DFT results

[DFT-r2SCAN] zinc blende Al0.67Sc0.33N with Zn on 8.33% of the cation sites and Hf on 8.33% of the cation sites, stress-free, one quasi-random Al24Sc16Hf4Zn4N48 cell (remark: not checked against measurements): a-axis lattice parameter = 4.604 Å
[r2SCAN + T-matrix and Boltzmann transport] AlSb (aluminum antimonide) (F-43m, cubic), Al-site Fe, neutral, 5 unpaired electrons (remark: this method missed its lab check; leaves out scattering by the defect's spin or reorientation): critical defect density nc for a 10% loss of lattice thermal conductivity (LTC) at 300 K = 1.2e+19 per cm³, critical defect density nc for a 50% loss of lattice thermal conductivity (LTC) at 300 K = 1.6e+20 per cm³